When the reaction H2O2* → 2 OH* on Ir(111) precovered with 1.9 (MeCp) per nm² (1.61 nm² cell) is calculated with r2SCAN+rVV10//rev-vdW-DF2 (remark: the same calculation in rev-vdW-DF2 missed its lab check on clean surfaces' barriers; no saddle was found on the path; the clean surface's cell may differ in width), the energy of the proposed path's top less that on the clean surface, both relative to the gas is -0.11 eV.
We ran optB88-vdW//rev-vdW-DF2 on the reaction Rh(CH2CHCH2)(CO)2* → Rh(CH2CHCH2)(CO)* + CO* on Si-terminated MnP-type RhSi(011) (axes b < a < c) precovered with 12.6 H per nm² (1.58 nm² cell) (remark: the same calculation in rev-vdW-DF2 missed its lab check on clean surfaces' barriers; the surface itself rearranges; the layer rearranges into a higher form than its reference, and a lower one may exist; no saddle was found on the path; the clean surface's value is doubtful) and found that its energy of the proposed path's top less that on the clean surface, both relative to the gas is 1.83 eV.